Task: estimate the r2SCAN result for BaO6V2 in C222.
Answer: calculated band gap 3.14 eV